isolated hydrogen adatom on an unsupported phosphorene monolayer by dielectric-dependent range-separated hybrid r2SCAN -> favored charge state with the Fermi energy at the gap centre 0.00 e, most positive stable charge state 1 e, q_min (stable charge states) -1 e
pristine Mo(110), ordered monolayer of the phosphonic acid C11H23O3P (R-PO(OH)2 → RPO3H* + ½ H2, R = undec-10-enyl), 3.58 molecules/nm², 1 per cell by rev-vdW-DF2 (remark: this kind of calculation missed its lab check) -> monolayer height, measured from the uncoated surface's highest atom to the molecules' highest atom with H omitted 11.9 Å